Simulation summary

compound  symmetry  functional  remark  energy relative to the composition-weighted average of Al2AsSb and Al2PSb in their P3m1 forms [meV/atom]
Al6AsP2Sb3  P31m  PW91  doubtful: it includes the strain energy of another functional's geometry  -1.159